{"formula": "Pt9Co4Fe2Cr", "sg": "P4/mmm", "xc": "DFT (r2SCAN)", "bulk modulus B0 [GPa]": 226}
{"formula": "Nb2BiS4", "sg": "Pmc21", "xc": "r2SCAN+rVV10", "bulk modulus B0 [GPa]": 62}
{"formula": "VMoO5(OH)", "sg": "P-1", "xc": "r2SCAN+D4", "bulk modulus B0 [GPa]": 40}
{"formula": "SnAl2InAu2", "sg": "Cmc21", "xc": "DFT (r2SCAN)", "bulk modulus B0 [GPa]": 93}
{"formula": "CrBi2SiO8", "sg": "P21/m", "xc": "DFT (r2SCAN)", "bulk modulus B0 [GPa]": 44}
{"formula": "CaO3", "sg": "Aea2", "xc": "DFT (r2SCAN)", "bulk modulus B0 [GPa]": 81}
{"formula": "Cd3Pd2", "sg": "P2/m", "xc": "r2SCAN+rVV10", "bulk modulus B0 [GPa]": 115}
{"formula": "La4Sr3O3", "sg": "I4/mmm", "xc": "r2SCAN+rVV10", "bulk modulus B0 [GPa]": 43}
{"formula": "V7CrMg32O40", "sg": "P4/m", "xc": "r2SCAN+U", "bulk modulus B0 [GPa]": 170}
{"formula": "W13Ta3Rb3S32", "sg": "P-6", "xc": "DFT (r2SCAN)", "bulk modulus B0 [GPa]": 35}
{"formula": "AlMn3V4", "sg": "Im-3m", "xc": "DFT (r2SCAN)", "bulk modulus B0 [GPa]": 91}
{"formula": "Hf5Zr6N15", "sg": "C2/m", "xc": "DFT (r2SCAN)", "bulk modulus B0 [GPa]": 193}
{"formula": "Al6ZnAs4Se4", "sg": "I-42m", "xc": "r2SCAN+rVV10", "bulk modulus B0 [GPa]": 60}
{"formula": "SnZrCa2N4", "sg": "P2/c", "xc": "r2SCAN+D3", "bulk modulus B0 [GPa]": 166}
{"formula": "Be2BaAs2", "sg": "P-3m1", "xc": "r2SCAN+rVV10", "bulk modulus B0 [GPa]": 66}
{"formula": "ZnMg4O5", "sg": "P-1", "xc": "DFT (r2SCAN)", "bulk modulus B0 [GPa]": 171}
{"formula": "WTiN2", "sg": "P63/mmc", "xc": "DFT (r2SCAN)", "bulk modulus B0 [GPa]": 335}
{"formula": "Mo3Si4", "sg": "I4/mmm", "xc": "DFT (r2SCAN)", "bulk modulus B0 [GPa]": 228}
{"formula": "W6TaCsS14", "sg": "P-6", "xc": "r2SCAN+rVV10", "bulk modulus B0 [GPa]": 34}
{"formula": "HfSc3C3", "sg": "Pm-3m", "xc": "r2SCAN+rVV10", "bulk modulus B0 [GPa]": 164}
{"formula": "Mn7Y8CaO24", "sg": "P-1", "xc": "r2SCAN+U", "bulk modulus B0 [GPa]": 171}
{"formula": "SnNi2", "sg": "P63/mmc", "xc": "DFT (PBEsol)", "bulk modulus B0 [GPa]": 170}
{"formula": "Nb2Sn2O7", "sg": "C2/c", "xc": "DFT (r2SCAN)", "bulk modulus B0 [GPa]": 37}
{"formula": "Cd4Mg6Cu15Sb5O30", "sg": "P-1", "xc": "r2SCAN+rVV10", "bulk modulus B0 [GPa]": 101}